DFT results

wurtzite Al0.67Sc0.33N(0001) film sandwiched between two Pt(111) electrodes under short-circuit boundary conditions, 8 cation planes thick, ordered alloy with zigzag chains of the rarer cation, fcc Pt strained to fit the film, abrupt single-domain model, with 1 N removed and 1 O added for each outermost cation at its top interface, polarized toward the top interface, at the interface that the polarization points away from / r²SCAN+rVV10 (remark: not checked against measurements) / interfacial Al–Pt contact density (Al in the film, Pt in the electrode) 21.7 per nm² / min. contact length (film Al to electrode Pt) 2.99 Å / average Al(film)–Pt(electrode) bond length 3.03 Å